First-principles data

reaction [Ta(C₂H₃O₂)(OH)₅]⁻(aq) ⇌ [TaO(C₂H₃O₂)(OH)₄]²⁻(aq) + H⁺(aq), ligand, in any protonation state: acetate | PBE0-D3(BJ)/SMD//B3LYP-D4 with 12 explicit outer waters (remark: the same calculation in ωB97M-V/SMD missed its lab check; the method's mean absolute error on like measurements is 2.2 log units) | acid dissociation exponent at 25 °C 7.2
acid dissociation [Hg(NH₂OH)(H₂O)₅]²⁺ ⇌ [Hg(NH₂OH)(OH)(H₂O)₂]⁺ + 2 H₂O + H⁺ in water, ligand, in any protonation state: hydroxylamine | ωB97M-V/C-PCM//B3LYP-D4 with no outer waters and a literature proton hydration energy (remark: the same calculation in ωB97M-V/SMD missed its lab check) | acid dissociation exponent at 25 °C -3.1
acid dissociation [Bi(C₆H₅O₂)(H₂O)₆]²⁺ ⇌ [Bi(C₆H₄O₂)(H₂O)₃]⁺ + 3 H₂O + H⁺ in water, ligand, in any protonation state: catecholate | PBE0-D3(BJ)/SMD//B3LYP-D4 with no outer waters and a literature proton hydration energy (remark: the same calculation in ωB97M-V/SMD missed its lab check; the method's mean absolute error on like measurements is 4.1 log units) | acid dissociation exponent at 25 °C -7.0
dissociation of aqueous [Au(C₂H₄O₂)(OH)(H₂O)₂]²⁺ into [Au(C₂H₃O₂)(OH)(H₂O)₂]⁺ and H⁺, ligand, in any protonation state: acetate | ωB97M-V/SMD//B3LYP-D4 with no outer waters and a literature proton hydration energy (remark: this method missed its lab check; the method's mean absolute error on like measurements is 4.1 log units) | acid dissociation exponent at 25 °C -11.8 | standard-state reaction Gibbs free energy (25 °C) -67.2 kJ mol⁻¹
the aqueous equilibrium [Y(H3SiO4)(H2O)7]²⁺ ⇌ [Y(H3SiO4)(OH)(H2O)6]⁺ + H⁺, ligand, in any protonation state: silicate | ωB97M-V/SMD//B3LYP-D4 with no outer waters and a literature proton hydration energy (remark: this method missed its lab check; the method's mean absolute error on like measurements is 4.1 log units) | acid dissociation exponent at 25 °C 6.8 | standard-state reaction Gibbs free energy (25 °C) 38.8 kJ mol⁻¹
aqueous equilibrium [Cd(C6H6O7)(H2O)3] + 2 H2O ⇌ [Cd(C6H5O7)(H2O)5]⁻ + H⁺, ligand, in any protonation state: citrate | r2SCAN-D4/SMD//B3LYP-D4 with no outer waters and a literature proton hydration energy (remark: the same calculation in ωB97M-V/SMD missed its lab check; the method's mean absolute error on like measurements is 4.0 log units) | acid dissociation exponent at 25 °C 6.0
the aqueous equilibrium [CeCl2(H2O)6]²⁺ ⇌ [CeCl2(OH)(H2O)4]⁺ + H2O + H⁺ | r2SCAN-D4/SMD//B3LYP-D4 with 12 explicit outer waters (remark: the same calculation in ωB97M-V/SMD missed its lab check; the method's mean absolute error on like measurements is 2.6 log units) | acid dissociation exponent at 25 °C -1.2
aqueous-phase reaction Ru(C₃H₂O₄)(H₂O)₄ + H₂O → Ru(C₃H₂O₄)(OH)(H₂O)₄⁻ + H⁺, ligand, in any protonation state: malonate | LC-ωPBE-D3(BJ)/SMD//B3LYP-D4 with no outer waters and a literature proton hydration energy (remark: the same calculation in ωB97M-V/SMD missed its lab check; the method's mean absolute error on like measurements is 4.1 log units) | acid dissociation exponent at 25 °C 19.3
[Cd(HSO₄)(H₂O)₅]⁺(aq) = [Cd(SO₄)(H₂O)₅](aq) + H⁺(aq), ligand, in any protonation state: sulfate | PBE0-D3(BJ)/SMD//B3LYP-D4 with 12 explicit outer waters (remark: the same calculation in ωB97M-V/SMD missed its lab check; the method's mean absolute error on like measurements is 2.2 log units) | acid dissociation exponent at 25 °C -2.8
dissociation of aqueous [TiCl(H₂O)₅]²⁺ into [TiCl(OH)(H₂O)₄]⁺ and H⁺ | r2SCAN-D4/SMD//B3LYP-D4 with no outer waters and a literature proton hydration energy (remark: the same calculation in ωB97M-V/SMD missed its lab check; the method's mean absolute error on like measurements is 4.0 log units) | acid dissociation exponent at 25 °C -3.1
[Pd(HSO₄)(H₂O)₃]⁺(aq) = [Pd(SO₄)(H₂O)₃](aq) + H⁺(aq), ligand, in any protonation state: sulfate | PBE0-D3(BJ)/SMD//B3LYP-D4 with 12 explicit outer waters (remark: the same calculation in ωB97M-V/SMD missed its lab check; the method's mean absolute error on like measurements is 2.2 log units; a species often fell apart among outer waters) | acid dissociation exponent at 25 °C -6.6
the aqueous equilibrium [Ag(C3H3O4)(H2O)2] ⇌ [Ag(C3H2O4)(H2O)2]⁻ + H⁺, ligand, in any protonation state: malonate | ωB97M-V/SMD//B3LYP-D4 with no outer waters and a literature proton hydration energy (remark: this method missed its lab check; the method's mean absolute error on like measurements is 4.1 log units) | acid dissociation exponent at 25 °C 7.1 | standard-state reaction Gibbs free energy (25 °C) 40.6 kJ mol⁻¹
the aqueous equilibrium [Sn(C2O4)(H2O)2] ⇌ [Sn(C2O4)(OH)]⁻ + H2O + H⁺, ligand, in any protonation state: oxalate | ωB97M-V/SMD//B3LYP-D4 with no outer waters and a literature proton hydration energy (remark: this method missed its lab check; the method's mean absolute error on like measurements is 4.1 log units) | acid dissociation exponent at 25 °C 2.0 | standard-state reaction Gibbs free energy (25 °C) 11.2 kJ mol⁻¹
reaction [Pb(C₆H₆O₇)(H₂O)₅] ⇌ [Pb(C₆H₅O₇)(H₂O)₂]⁻ + 3 H₂O + H⁺ in aqueous solution, ligand, in any protonation state: citrate | r2SCAN-D4/SMD//B3LYP-D4 with 12 explicit outer waters (remark: the same calculation in ωB97M-V/SMD missed its lab check; the method's mean absolute error on like measurements is 2.6 log units) | acid dissociation exponent at 25 °C 1.9
[Hg(C₃H₃O₄)(OH)(H₂O)₂] = [Hg(C₃H₂O₄)(OH)(H₂O)]⁻ + H₂O + H⁺ in water, ligand, in any protonation state: malonate | ωB97M-V/SMD//B3LYP-D4 with no outer waters and a literature proton hydration energy (remark: this method missed its lab check; the method's mean absolute error on like measurements is 4.1 log units) | acid dissociation exponent at 25 °C 2.0 | standard-state reaction Gibbs free energy (25 °C) 11.3 kJ mol⁻¹
[Pt(C₂H₄NO₂)(H₂O)₂]⁺(aq) = [Pt(C₂H₄NO₂)(OH)(H₂O)](aq) + H⁺(aq), ligand, in any protonation state: glycinate | ωB97M-V/SMD//B3LYP-D4 with 12 explicit outer waters (remark: this method missed its lab check; the method's mean absolute error on like measurements is 1.6 log units) | acid dissociation exponent at 25 °C 5.9 | standard-state reaction Gibbs free energy (25 °C) 33.9 kJ mol⁻¹
dissociation of aqueous [Sn(C₆H₅N₃)(H₂O)₃]²⁺ into [Sn(C₆H₅N₃)(OH)(H₂O)₂]⁺ and H⁺, ligand, in any protonation state: benzotriazole | DLPNO-CCSD(T)/CBS//B3LYP-D4 plus ωB97M-V/SMD solvation with no outer waters and a literature proton hydration energy (remark: the same calculation in ωB97M-V/SMD missed its lab check; the method's mean absolute error on like measurements is 4.4 log units) | acid dissociation exponent at 25 °C 0.9
aqueous-phase deprotonation [Hf(HPO₄)(H₂O)₆]²⁺ → [Hf(HPO₄)(OH)(H₂O)₄]⁺ + H⁺ + H₂O, ligand, in any protonation state: phosphate | LC-ωPBE-D3(BJ)/SMD//B3LYP-D4 with no outer waters and a literature proton hydration energy (remark: the same calculation in ωB97M-V/SMD missed its lab check; the method's mean absolute error on like measurements is 4.1 log units) | acid dissociation exponent at 25 °C -3.4
[Ta(H₂PO₄)₂(OH)₃(H₂O)] = [Ta(HPO₄)(H₂PO₄)(OH)₃]⁻ + H₂O + H⁺ in water, ligand, in any protonation state: phosphate | r2SCAN-D4/SMD//B3LYP-D4 with 12 explicit outer waters (remark: the same calculation in ωB97M-V/SMD missed its lab check; the method's mean absolute error on like measurements is 2.6 log units) | acid dissociation exponent at 25 °C -0.5
[Ru(C₂H₃O₂)(H₂O)₅]⁺(aq) = [Ru(C₂H₃O₂)(OH)(H₂O)₄](aq) + H⁺(aq), ligand, in any protonation state: acetate | DLPNO-CCSD(T)/CBS//B3LYP-D4 plus ωB97M-V/SMD solvation with no outer waters and a literature proton hydration energy (remark: the same calculation in ωB97M-V/SMD missed its lab check; the method's mean absolute error on like measurements is 4.4 log units) | acid dissociation exponent at 25 °C 12.3
aqueous-phase deprotonation [Y(NO₃)(H₂O)₇]²⁺ → [Y(NO₃)(OH)(H₂O)₅]⁺ + H⁺ + H₂O, ligand, in any protonation state: nitrate | ωB97M-V/C-PCM//B3LYP-D4 with no outer waters and a literature proton hydration energy (remark: the same calculation in ωB97M-V/SMD missed its lab check) | acid dissociation exponent at 25 °C 3.0
equilibrium [Au(C₂H₈NO)(OH)(H₂O)₂]³⁺ ⇌ [Au(C₂H₆NO)(H₂O)₂]²⁺ + H₂O + H⁺ in aqueous solution, ligand, in any protonation state: ethanolamine | r2SCAN-D4/SMD//B3LYP-D4 with no outer waters and a literature proton hydration energy (remark: the same calculation in ωB97M-V/SMD missed its lab check; the method's mean absolute error on like measurements is 4.0 log units; a structure keeps a stray imaginary mode) | acid dissociation exponent at 25 °C -12.5
[Fe(NO₃)(H₂O)₅]⁺(aq) = [Fe(NO₃)(OH)(H₂O)₄](aq) + H⁺(aq), ligand, in any protonation state: nitrate | ωB97M-V/SMD//B3LYP-D4 with 12 explicit outer waters (remark: this method missed its lab check; the method's mean absolute error on like measurements is 1.6 log units) | acid dissociation exponent at 25 °C 5.8 | standard-state reaction Gibbs free energy (25 °C) 33.1 kJ mol⁻¹
the aqueous equilibrium [Pb(C6H5O7)(H2O)2]⁻ ⇌ [Pb(C6H4O7)(H2O)]²⁻ + H2O + H⁺, ligand, in any protonation state: citrate | LC-ωPBE-D3(BJ)/SMD//B3LYP-D4 with no outer waters and a literature proton hydration energy (remark: the same calculation in ωB97M-V/SMD missed its lab check; the method's mean absolute error on like measurements is 4.1 log units) | acid dissociation exponent at 25 °C 11.6